DFT results

1. fluorine-functionalized amorphous SiO2 at a coverage of 4.1 F/nm², reaction MoOCl4 → MoOCl3* + Cl* (opening one of the surface's Si-O bonds), 1.45 nm² periodic slab model: HSE06-D3(BJ)//r2SCAN+rVV10 (remark: not checked against measurements; one patch of a glass that a learned potential made; the slab has a lower form) reaction energy to the adsorbed products, relative to the separated reactants -0.63 eV
2. TiN(111), with a full layer of O in the places of the next N, and H on one O in three, carrying the product of O-H* + Ru(dmbd)(CO)3 → O-Ru(CO)3(dmbd·H)*, reaction Ru(CO)3(dmbd·H)* + H2 → RuH(CO)3* + dmbd·H2, 0.93 nm² cell: rev-vdW-DF2//r2SCAN+rVV10 (remark: not checked against measurements; other bonds change too; the reference surface relaxed to a lower form) reaction energy to the adsorbed products, relative to the separated reactants -0.08 eV, desorption energy E_des of the gas-phase product 0.39 eV